Simulation summary

GaGe<sub>2</sub>Ru<sub>3</sub> (Cmmm) | DFT-r2SCAN | density: 10.60 g/cm³ | energy above competing phases: 7 meV/atom | cohesive energy: 5.20 eV/atom | states at Fermi level: 0.26 per eV per atom
Al<sub>6</sub>RbRh<sub>8</sub>Te<sub>2</sub> (P4/mmm) | DFT-r2SCAN | density: 7.51 g/cm³ | energy above competing phases: 8 meV/atom | cohesive energy: 5.13 eV/atom | states at Fermi level: 0.35 per eV per atom
NdRu2Ge2 (#139) | DFT-r2SCAN | bulk modulus: 135 GPa
CdN<sub>6</sub>Sb<sub>2</sub>Zn<sub>3</sub> (P2<sub>1</sub>) | r²SCAN+rVV10 | bulk modulus: 144 GPa
NaLi2VO4 (I-42m) | r²SCAN+U | bulk modulus: 56 GPa
Al<sub>4</sub>Hg (P2<sub>1</sub>/m) | DFT-r2SCAN | calculated band gap: 0.00 eV
Al<sub>2</sub>S<sub>4</sub>V (Pnma) | r²SCAN+rVV10 | net moment: 0.00 μB per atom
Ga<sub>2</sub>GeMgO<sub>6</sub> (R3) | DFT-r2SCAN | energy of formation: -2.17 eV per atom
Ca5Te3 (I4/mmm), compare: mixture | DFT (LDA) | volume in LDA: 33.83 Å³ per atom | formation energy in LDA: -1.190 eV per atom | largest moment on an atom in LDA: 0.00 μB
Ti3P-type SiTa<sub>3</sub>, dilute Fe impurity | DFT-r2SCAN | heat of solution of Fe: 0.58 eV | heat of solution of Fe at saturation: 0.78 eV | change of volume by one atom of Fe: -0.4 Å³ | binding energy of Fe with a vacancy: 0.16 eV
Hf<sub>3</sub>Mo<sub>5</sub>Si<sub>4</sub> (Pm) | DFT-r2SCAN | energy of formation: -0.60 eV per atom
Mg<sub>6</sub>O<sub>8</sub>Sn (Fm-3m) | G₀W₀@r²SCAN (with r²SCAN's spin-orbit coupling added) | calculated least direct gap by G0W0 with spin-orbit coupling: 6.84 eV | calculated excess of the least direct gap over the band gap by G0W0 with spin-orbit coupling: 0.00 eV
CaIr<sub>2</sub>Si<sub>2</sub> (I4/mmm), (001) facet | DFT-r2SCAN | work function: 2.12 eV
Al<sub>2</sub>Li<sub>2</sub>Mg<sub>3</sub>Se<sub>5</sub>Te<sub>2</sub> (P-3m1) | DFT-r2SCAN | energy of formation: -1.15 eV per atom
F<sub>3</sub>O<sub>6</sub>SbTa<sub>2</sub> (C2) | DFT-r2SCAN | net moment: 0.00 μB per atom
Ag<sub>3</sub>Br<sub>4</sub> (R-3m), (11-20) facet | r²SCAN+rVV10 | work function: 6.39 eV
GaIS (Pca2<sub>1</sub>) | HSE06+D3 | net moment: 0.00 μB per atom
Sm4CdZnPd2O12 (P-1) | DFT-HSE06 (remark: 4f levels left out) | calculated band gap: 2.73 eV
HfNb<sub>5</sub>O<sub>24</sub>Sc<sub>6</sub> (P-1) | DFT-r2SCAN | bulk modulus: 164 GPa
AsBe<sub>2</sub>InTe<sub>2</sub> (Cmc2<sub>1</sub>) | DFT-HSE06 | calculated band gap: 2.10 eV
CaNa<sub>2</sub>Ni (Cmcm) | DFT-r2SCAN (remark: the magnetic order is undecided) | largest atomic moment: 0.24 μB | magnetisation: 0.00 T | size of the spin polarisation at Fermi level: 0.00 % | lead of parallel spins over the best other order: 0.0 meV per magnetic atom
Ga<sub>3</sub>Ge<sub>2</sub>NbO<sub>14</sub>Sr<sub>3</sub> (P321) | DFT-PBEsol | net moment: 0.00 μB per atom
Mg<sub>6</sub>MnO<sub>8</sub>V (Fm-3m) | r²SCAN+U | volume: 9.7 Å³ per atom
As<sub>2</sub>CsPTh<sub>2</sub> (P-3m1), (0001) facet | DFT-r2SCAN | surface energy: 0.39 J/m²
Ba<sub>2</sub>BeSb<sub>2</sub> (Ibam), (310) facet | r²SCAN+rVV10 | surface energy: 0.55 J/m²
Br<sub>18</sub>Cs<sub>6</sub>InPb<sub>5</sub> (P-1), (01-1) facet | r²SCAN+rVV10 | surface energy: 0.24 J/m²
LuN (Fm-3m) | r²SCAN+rVV10 | net moment: 0.00 μB per atom
ZrRh2SnSb2 (P-4m2), (001) surface | the study of adsorption in HSE06+D4 (starting from r²SCAN+rVV10's structures) | adsorption energy of H by HSE06+D4: -0.35 eV
Ni<sub>9</sub>O<sub>12</sub>Sc<sub>2</sub> (C2/m) | r²SCAN+U | volume: 9.8 Å³ per atom
chalcopyrite LiGaTe2 (I-42d) | an optimally tuned hybrid (PBE-based) | tuned share of exact exchange at short range: 35.0 % | spread of the Wannier function that it's tuned on: 2.88 Å²
cubic Laves phase PrPt<sub>2</sub>, (100) facet | DFT-r2SCAN | surface energy: 1.41 J/m²
Sm3Y2Pt2Bi (I-42m) | DFT-r2SCAN (remark: 4f moments left out) | net moment: 0.00 μB per atom